With HSE06+D3, we obtain for chalcopyrite CuInS2 in I-42d a magnetic moment per atom of 0.0 μB/atom. With DFT (r2SCAN), we obtain for AlHfMn8Zr2 in Cm (remark: the magnetic order is undecided) a magnetic moment per atom of 0.0 μB/atom. With r²SCAN+rVV10, we obtain for NaLi6Sn2 in Pnnm a magnetic moment per atom of 0.0 μB/atom. Calculations on AuBiO2 in P21/m with DFT (r2SCAN) yield a magnetic moment per atom of 0.0 μB/atom.